Task: estimate the r²SCAN+SOC result for AgCu2TaS4 in P-42m.
Answer: electrical conductivity per relaxation time σ/τ of the undoped material at 900 K 3.8e-05 ×10¹⁸ per Ω m s

Task: estimate the DFT-r2SCAN result for Fe6GaSi in P4/mmm, No. 123.
Answer: mean on-site force constant Φii of Fe 169 N/m, mean on-site force constant Φii of Ga 165 N/m and mean on-site force constant Φii of Si 146 N/m